First-principles data

RbCdInBr6 [P312], on the lattice of RbCdInCl6 by HSE06 → calculated bandgap energy 4.00 eV
BKLi₂P₂ [#139] by PET-OMat-S (machine-learned potential) → single-crystal elastic constant C44 4.83 GPa, VRH Poisson's ratio 0.340
In₂MnV [#216] by r²SCAN (remark: without LO-TO splitting) → ω_max(Γ) 171 cm-1
AgTiZr [#107], -1% uniaxial strain along [100] by PBEsol → mean density of states in a window of roughly ±0.2 eV centred on E_F 0.790 states/eV per atom, mean Fermi velocity ⟨v_F⟩ 3.082 10⁵ m/s, strain energy 0.709 meV atom⁻¹, applied uniaxial stress (σ > 0 for tension) -1.026 GPa